DFT results

RbCrF3 (space group C2/c, monoclinic) | r²SCAN+U | atomic volume: 15.3 Å³ per atom